| compound | symmetry | case | method | remark | result |
|---|---|---|---|---|---|
| orthorhombic Zn4SSe2Te | Pmm2 | shear strain of +3.6% between the [100] and [010] directions | MS0 | - | strain energy E_s 2.899 meV per atom; shear stress 0.839 GPa |
| rhombohedral KNbO3 | R3m | +2% biaxial strain in the (0001) plane, other dimensions held | r2SCAN meta-GGA | - | strain energy E_s 9.532 meV per atom; average in-plane stress (σ_xx + σ_yy)/2 (tensile > 0) 5.494 GPa |
| trigonal MgSc2GeO6 | P-3m1 | +1.6% equibiaxial strain in (0001), other strain components zero | rigid-ion Morse (force field) | - | strain energy E_s 8.286 meV per atom; average in-plane stress (σ_xx + σ_yy)/2 (tensile > 0) 6.481 GPa |
| 1T-SnSe2 | P-3m1 | +3% equibiaxial strain in (0001), other strain components zero | rev-vdW-DF2 | - | strain energy E_s 16.88 meV per atom; average in-plane stress (σ_xx + σ_yy)/2 (tensile > 0) 3.249 GPa |
| rhombohedral CaAgSeCl | R-3m | +3% equibiaxial strain in (0001), other strain components zero | optB88-vdW | doubtful: it relaxed to a cell whose proportions differ from the given one's by over 8% | strain energy E_s 15.22 meV per atom; average in-plane stress (σ_xx + σ_yy)/2 (tensile > 0) 3.154 GPa |
| monoclinic Ga2Al2As3Sb | C2 | -1% (001) biaxial strain | r2SCAN+rVV10 | - | strain energy E_s 2.031 meV per atom; average in-plane stress (σ_xx + σ_yy)/2 (tensile > 0) -1.366 GPa |
| InAl4P4Sb | R3m | -1.5% uniaxial strain along [11-20] | GAM | - | strain energy E_s 1.924 meV per atom; axial stress under uniaxial loading (tensile positive) -1.739 GPa |
| hexagonal KSrCO3F | P-6m2 | -3% (0001) biaxial strain | DFT-LDA | - | strain energy E_s 15.11 meV per atom; average in-plane stress (σ_xx + σ_yy)/2 (tensile > 0) -5.878 GPa |
| tetragonal SrAg2S2 | I4_1/amd | +2% [110] uniaxial strain, lateral dimensions fixed | DFT (PBEsol) | - | strain energy E_s 1.477 meV per atom; axial stress under uniaxial loading (tensile positive) 1.014 GPa |
| orthorhombic Sn2OFBr | Cmme | shear strain of +1.8% between the [010] and [001] directions | SevenNet-l3i5 (machine-learned potential) | - | strain energy E_s -1.023 meV per atom; shear stress -0.111 GPa |
| monoclinic Cu2HgSiSeS2Te | Cm | uniaxial strain ε = -0.5% along [100] | r2SCAN meta-GGA | - | strain energy E_s 0.162 meV per atom; axial stress under uniaxial loading (tensile positive) -0.465 GPa |
| cubic Al3InSe4 | Pm-3m | uniaxial strain ε = -0.8% along [110] | r2SCAN meta-GGA | - | strain energy E_s 0.268 meV per atom; axial stress under uniaxial loading (tensile positive) -0.482 GPa |
| monoclinic Ba4SiGeS4Se4 | Pm | +1.5% [010] uniaxial strain, lateral dimensions fixed | r2SCAN+D3(BJ)-ATM | - | strain energy E_s 1.292 meV per atom; axial stress under uniaxial loading (tensile positive) 0.930 GPa |
| orthorhombic RbKPdBr4 | Pmmm | shear strain of +3.38% between the [001] and [100] directions | DFT (PBEsol) | - | strain energy E_s 0.806 meV per atom; shear stress 0.220 GPa |
| tetragonal GeSi3 | P-4m2 | uniaxial strain ε = +0.8% along [100] | DFT-LDA | - | strain energy E_s 0.604 meV per atom; axial stress under uniaxial loading (tensile positive) 1.219 GPa |
| kesterite-type Cu2ZnSnS4 | - | uniaxial strain ε = +2% along [001] | r2SCAN+SOC | - | strain energy E_s 1.353 meV per atom; axial stress under uniaxial loading (tensile positive) 1.120 GPa |
| orthorhombic W2IrNi | Pmm2 | uniaxial strain ε = +3% along [100] | HSE06 hybrid DFT | doubtful | strain energy E_s 17.24 meV per atom |
| orthorhombic Cd2Zn3S2Se3 | Imm2 | +0.5% (001) biaxial strain | DFT-LDA | - | strain energy E_s 0.248 meV per atom; average in-plane stress (σ_xx + σ_yy)/2 (tensile > 0) 0.350 GPa |
| orthorhombic Tl3VO4 | Imm2 | uniaxial strain ε = +0.75% along [100] | r2SCAN meta-GGA | - | strain energy E_s 0.174 meV per atom; axial stress under uniaxial loading (tensile positive) 0.382 GPa |
| zinc-blende InN | - | -4.5% (110) biaxial strain | vdW-DF3-opt1 | - | strain energy E_s 46.86 meV per atom; average in-plane stress (σ_xx + σ_yy)/2 (tensile > 0) -10.38 GPa |
| zinc-blende ZnSe | - | uniaxial strain ε = +1.5% along [001] | DFT-LDA | - | strain energy E_s 0.808 meV per atom; axial stress under uniaxial loading (tensile positive) 0.819 GPa |
| monoclinic Al2NP | Cm | -3% [100] uniaxial strain, lateral dimensions fixed | r2SCAN meta-GGA | - | strain energy E_s 11.64 meV per atom; axial stress under uniaxial loading (tensile positive) -8.485 GPa |
| tetragonal CdZn3Se4 | P-4m2 | +1.5% equibiaxial strain in (110), other strain components zero | MS-PBEl | - | strain energy E_s 5.376 meV per atom; average in-plane stress (σ_xx + σ_yy)/2 (tensile > 0) 2.061 GPa |
| monoclinic Ge2BiSbSe5 | Cm | uniaxial strain ε = -0.5% along [100] | DFT (PBEsol) | - | strain energy E_s 0.127 meV per atom; axial stress under uniaxial loading (tensile positive) -0.315 GPa |
| trigonal AlSiCN | P3m1 | +1.5% (11-20) biaxial strain | r2SCAN meta-GGA | - | strain energy E_s 7.039 meV per atom; average in-plane stress (σ_xx + σ_yy)/2 (tensile > 0) 7.335 GPa |
| zinc-blende GaN | - | uniaxial strain ε = +2.25% along [111] | r2SCAN meta-GGA | - | strain energy E_s 6.597 meV per atom; axial stress under uniaxial loading (tensile positive) 8.292 GPa |
| Zn2HgAsI3 | Pm | +2.4% biaxial strain in the (010) plane | r2SCAN meta-GGA | - | strain energy E_s 4.166 meV per atom; average in-plane stress (σ_xx + σ_yy)/2 (tensile > 0) 0.756 GPa |
| Li3N | Pm-3m | +1% uniaxial strain along [001] | PET-MAD-S 1.6 (machine-learned potential) | - | strain energy E_s 0.508 meV per atom; axial stress under uniaxial loading (tensile positive) 1.104 GPa |
| Al6N5P | P31m | -1.2% biaxial strain in the (0001) plane | LAK | - | strain energy E_s 4.706 meV per atom; average in-plane stress (σ_xx + σ_yy)/2 (tensile > 0) -5.169 GPa |
| tetragonal Mg2SnSiN4 | I-42m | uniaxial strain ε = -1.5% along [100] | r2SCAN meta-GGA | - | strain energy E_s 0.964 meV per atom; axial stress under uniaxial loading (tensile positive) -1.660 GPa |
| ZrSn2S3Se3 | P3m1 | +0.5% biaxial strain in the (0001) plane | rVV10 | - | strain energy E_s 0.487 meV per atom; average in-plane stress (σ_xx + σ_yy)/2 (tensile > 0) 0.614 GPa |
| tetragonal Cd4SSeTe2 | P-42m | shear strain of +4.5% between the [001] and [100] directions | DFT (PBEsol) | - | strain energy E_s 3.796 meV per atom; shear stress 0.900 GPa |